Calculated properties

1. B4 ZnO, Ag–N complex (Ag(Zn)–N(O)), charge +1, spin 1/2, about Cs symmetry, nucleus: Zn with 4 O at 1.92 to 2.10 Å, 2.83 Å from the atom with the most spin, mean of 2 alike: HSE06 hybrid DFT (remark: this charge is never the stable one; the ground state is unsure) quadrupole coupling eQVzz/h of ⁶⁷Zn 37.7 MHz, field-gradient asymmetry η 0.19, net spin on the atom (in its Voronoi cell) 0.013 electrons, net s spin on the atom (in its PAW sphere) 0.002 electrons, net p spin on the atom (in its PAW sphere) 0.006 electrons, net d spin on the atom (in its PAW sphere) 0.006 electrons